DFT results

According to r2SCAN, In6Te4SeS (space group Cm, no. 8) (remark: doubtful: it includes the strain energy of another functional's geometry) has an energy of mixing from In6Se5S and In6Te5S in the Cm structure of 4.734 meV/atom.